First-principles data

Ta10Nb (C2/m) by HSE12s -> calculated VBM–CBM gap 0.00 eV
(100) Zn3Rh4Sb surface (I4/mmm), t_film = 4.3 Å by DFT-HSE06 -> work function Φ 4.65 eV
Ni8Pt2Fe (C2/m) by EAM (force field) -> lowest zone-center optical phonon frequency (negative if imaginary) 89.86 cm-1
AlAgY (P3m1) by DFT-r2SCAN -> unit-cell edge length a 4.608 Å, cell parameter along the c axis 7.051 Å
WTi2Si2 (P4/mbm) by vdW-DF-cx -> density of states N(E) averaged over approximately EF ± 0.2 eV 0.403 states/eV per atom
Sn2SSe3 (P2/m), sheet, 2 layers by r2SCAN+D3(BJ) -> calculated VBM–CBM gap 1.12 eV
(101) GaZnHf4 surface (P4/mcc), t_film = 6.1 Å by rev-vdW-DF2 -> density of states N(E) averaged over approximately EF ± 0.2 eV 1.030 states/eV per atom
Ca2PF (Pmmn) by DFT-PBEsol -> formation energy from the elements -2.19 eV per atom